Computed values

## amorphous HfO₂ with 6.7 OH/nm², reaction [C5H9O2]* + HfCp(NMe2)3 → NMe2* + [C5H9O2]Hf(C5H5)(NMe2)2* (HfCp(NMe2)3 = (cyclopentadienyl)tris(dimethylamido)hafnium) at a full inhibitor layer of pivalic acid (bound by tBuCOOH + OH* → C5H9O2* + H2O; 3.3 per nm²), less one molecule per cell,, 1.19 nm² cell, gas at 10 Pa
transition-state theory on optB88-vdW//r2SCAN+rVV10 results
remark: not checked against measurements; a product has no bond to the surface, and might desorb; an unconfirmed saddle; one patch of a glass that a learned potential made; with estimated vibrations
base-10 logarithm of the reverse rate coefficient in s⁻¹ at 250 °C: -4.6

## clean Pt(111), reaction MoCl5 → MoCl4* + Cl* at a full inhibitor layer of (dimethylamino)trimethylsilane (bound by SiMe3(NMe2) → SiC5H14N* + ½ H2; 1.8 per nm²), less one molecule per cell,, 1.67 nm² cell, gas at 10 Pa
transition-state theory on rev-vdW-DF2//r2SCAN+rVV10 results
remark: not checked against measurements; an unconfirmed saddle; with estimated vibrations
base-10 logarithm of the reverse rate coefficient in s⁻¹ at 400 °C: 11.3